Simulation summary

compound; case; theory; remark; result
Si(CH3)3-NHSiH3 + 2 HF reaction (aqueous, Si-N cleavage, SiCN cluster model); 3 more waters included explicitly, 1 mol dm⁻³ etchant with its components already associated, proceeds associatively; ωB97M-V/SMD//B3LYP-D4; "this method missed its lab check; the change with temperature is unreliable; ωB97M-V's Si-N barriers are far below those from measured etch rates"; "Gibbs energy barrier at 80 °C (largest rise from the reactants or any minimum reached first) 41.3 kJ/mol; log10 of the Eyring rate per bond in s⁻¹ (80 °C, 1 mol/L of preassociated etchant) 6.8"
cleavage of the Si–N bond of the silicon nitride cluster model Si(OH)3-NH2 by HF in aqueous solution; no further explicit waters, etchant at 1 mol/L, associative path; ωB97M-V/SMD//B3LYP-D4; "this method missed its lab check; the change with temperature is unreliable; ωB97M-V's Si-N barriers are far below those from measured etch rates"; "Gibbs energy barrier at 80 °C (largest rise from the reactants or any minimum reached first) 23.6 kJ/mol; log10 of the Eyring rate per bond in s⁻¹ (80 °C, 1 mol/L of etchant) 9.4"
splitting of the silicon–chlorine bond of Si(SiH3)3–Cl (a cluster mimicking silicon etched with a halogen) by OH⁻ in water; with 4 extra explicit water molecules and 1 M etchant, via an associative route; ωB97M-V/SMD//B3LYP-D4; "this method missed its lab check; the change with temperature is unreliable; rough, as its top isn't a saddle"; "Gibbs energy barrier at 80 °C (largest rise from the reactants or any minimum reached first) 39.1 kJ/mol; log10 of the Eyring rate per bond in s⁻¹ (80 °C, 1 mol/L of etchant) 7.1"
neutral Si–O bond hydrolysis in SiF3–OSiH3 (SiO2 cluster model) in water; in neat water with 2 additional explicit waters, associative route; ωB97M-V/SMD//B3LYP-D4; "this method missed its lab check; the change with temperature is unreliable"; "Gibbs energy barrier at 80 °C (largest rise from the reactants or any minimum reached first) 41.4 kJ/mol; log10 of the Eyring rate per bond in s⁻¹ (80 °C, in pure water) 6.7; Gibbs energy barrier at 160 °C (largest rise from the reactants or any minimum reached first) 55.5 kJ/mol; log10 of the Eyring rate per bond in s⁻¹ (160 °C, in pure water) 6.3"
splitting of the silicon–bromine bond of SiH2(SiH3)–Br (a cluster mimicking silicon etched with a halogen) by HF2⁻ in water; with 3 extra explicit water molecules and 1 M etchant, via an associative route; ωB97M-V/SMD//B3LYP-D4; "this method missed its lab check; the change with temperature is unreliable; rough, as its top isn't a saddle"; "Gibbs energy barrier at 80 °C (largest rise from the reactants or any minimum reached first) 34.4 kJ/mol; log10 of the Eyring rate per bond in s⁻¹ (80 °C, 1 mol/L of etchant) 7.8"
aqueous oxidation of the Si-Si bond of SiF-Si across the dimer of a nine-atom cage cut from Si(100) and capped with H (a cluster model of silicon) by HO2⁻; multistep oxidation in 1 M etchant with 3 extra explicit solvent waters; ωB97M-V/SMD//B3LYP-D4; "this method missed its lab check; the change with temperature is unreliable; rough, as its top isn't a saddle"; "Gibbs energy barrier at 80 °C (largest rise from the reactants or any minimum reached first) 35.7 kJ/mol; log10 of the Eyring rate per bond in s⁻¹ (80 °C, 1 mol/L of etchant) 7.6"
the aqueous oxidation of the Si-H bond of Si-H at a corner of a ten-atom cage cut from silicon and capped with H, as on a (111) face (a cluster model of silicon) by H2SO5; 3 further explicit waters, etchant at 1 mol/L, its parts already together, one-step oxidation; ωB97M-V/SMD//B3LYP-D4; "this method missed its lab check; the change with temperature is unreliable; B3LYP-D4 and ωB97M-V disagree, so the saddle may be misplaced; probably too high, as this functional overestimates saddles with a long O-O bond"; "Gibbs energy barrier at 80 °C (largest rise from the reactants or any minimum reached first) 146.4 kJ/mol; log10 of the Eyring rate per bond in s⁻¹ (80 °C, 1 mol/L of preassociated etchant) -8.8; Gibbs energy barrier at 130 °C (largest rise from the reactants or any minimum reached first) 155.1 kJ/mol; log10 of the Eyring rate per bond in s⁻¹ (130 °C, 1 mol/L of preassociated etchant) -7.2"
Ga–As bond cleavage in Ga(OH)2(H2O)-AsH2 (a cluster model of GaAs) by HF in aqueous solution; 6 additional explicit water molecules, 1 M etchant, pathway in which the metal first binds the incoming group; ωB97M-V/SMD//B3LYP-D4; "this method missed its lab check; the change with temperature is unreliable; the metal has fewer neighbors than in many solids, so may react far more easily than its film; the metal may hold too few waters; ωB97M-V's barriers on metals are below measured ones"; "Gibbs energy barrier at 80 °C (largest rise from the reactants or any minimum reached first) 74.7 kJ/mol; log10 of the Eyring rate per bond in s⁻¹ (80 °C, 1 mol/L of etchant) 1.8"
the aqueous cleavage of the Si-H bond of SiH(SiH3)F-H (a cluster model of silicon) by water; 3 further explicit waters, in pure water, associative path; ωB97M-V/SMD//B3LYP-D4; "this method missed its lab check; the change with temperature is unreliable"; "Gibbs energy barrier at 80 °C (largest rise from the reactants or any minimum reached first) 80.9 kJ/mol; log10 of the Eyring rate per bond in s⁻¹ (80 °C, in pure water) 0.9; Gibbs energy barrier at 160 °C (largest rise from the reactants or any minimum reached first) 92.7 kJ/mol; log10 of the Eyring rate per bond in s⁻¹ (160 °C, in pure water) 1.8"
aqueous cleavage of the Si-O bond of Si(OH)3-OCH3 (a cluster model of deposited SiO2) by water (helped by H3PO4); with 3 extra explicit water molecules and 1 M etchant, via an associative route; ωB97M-V/SMD//B3LYP-D4; "this method missed its lab check; the change with temperature is unreliable"; "Gibbs energy barrier at 80 °C (largest rise from the reactants or any minimum reached first) 81.8 kJ/mol; log10 of the Eyring rate per bond in s⁻¹ (80 °C, 1 mol/L of etchant) 0.8; Gibbs energy barrier at 160 °C (largest rise from the reactants or any minimum reached first) 99.8 kJ/mol; log10 of the Eyring rate per bond in s⁻¹ (160 °C, 1 mol/L of etchant) 0.9"
cleavage of the Ti–O bond by H2O2 (O–O bond retained) in water for the Ti(OH)F2-OTi(OH)3 cluster model of TiO2; 3 additional explicit water molecules, 1 M etchant, pathway in which the metal first binds the incoming group; ωB97M-V/SMD//B3LYP-D4; "this method missed its lab check; the change with temperature is unreliable; the metal has fewer neighbors than in many solids, so may react far more easily than its film; the metal may hold too few waters; ωB97M-V's barriers on metals are below measured ones; forms with a further bridge, which can be much lower, were left out"; "Gibbs energy barrier at 80 °C (largest rise from the reactants or any minimum reached first) 38.1 kJ/mol; log10 of the Eyring rate per bond in s⁻¹ (80 °C, 1 mol/L of etchant) 7.2"
aqueous-phase oxidation of SiF3-SiH2SiH3 (a model cluster for silicon) by HO2⁻ at the Si-Si bond; multistep oxidation in 1 M etchant with 3 extra explicit solvent waters; ωB97M-V/SMD//B3LYP-D4; "this method missed its lab check; the change with temperature is unreliable; another path, with a much lower barrier, may be taken instead"; "Gibbs energy barrier at 80 °C (largest rise from the reactants or any minimum reached first) 66.5 kJ/mol; log10 of the Eyring rate per bond in s⁻¹ (80 °C, 1 mol/L of etchant) 3.0"